Simulation summary

[GGA-PBEsol] KVS2 (space group R3m): calculated energy band gap = 0.00 eV
[HSE06@PBE] AgAs2BiSe6, atomically thin sheet: calculated energy band gap = 1.58 eV
[HSE06] α-cristobalite SiO2: calculated energy band gap = 7.42 eV; vs experimental value: SiO2 (quartz, P3121): band gap = 9.0 eV (approximate)
[GGA-PBEsol] Cu2ZnGeS2Te2 (space group C2), +2.4% biaxial strain in the (001) plane, other dimensions held: calculated energy band gap = 0.00 eV
[r²SCAN] In2Bi3Sb (space group P-6m2), -1.5% uniaxial strain along [0001]: calculated energy band gap = 0.00 eV
[r2SCAN+rVV10] IrNi3Cu6Al2 (space group P3m1): calculated energy band gap = 0.00 eV
[WC] Ni4Ru3Al (space group Pmmm): calculated energy band gap = 0.00 eV
[WC] Hf4C2AsSe (space group P-6m2), -2.25% biaxial strain in the (0001) plane: calculated energy band gap = 0.00 eV
[HSE06] HfPd8 (space group I4/mmm): calculated energy band gap = 0.00 eV
[HSE06] triclinic CaGe2O5, at 3 GPa: calculated energy band gap = 4.85 eV
[HSE06] ZnIn2SnN4 (space group Pm), on the lattice of ZnGa2SnN4: calculated energy band gap = 1.05 eV
[WC] BaLaZnNbO6 (space group P1): calculated energy band gap = 3.26 eV
[HSE06] rock-salt CaO (space group Fm-3m): calculated energy band gap = 5.31 eV; vs experimental value: band gap = 6.9 eV (direct, from optical data)
[revTPSS] Ba3Mg2Cu2Bi4 (space group P-3m1), +2% biaxial strain in the (0001) plane: calculated energy band gap = 0.00 eV
[HSE06] Ta7Ir (space group Im-3m): calculated energy band gap = 0.00 eV
[HSE06] TaNbMo2 (space group Pmmm), -1% biaxial strain in the (010) plane: calculated energy band gap = 0.00 eV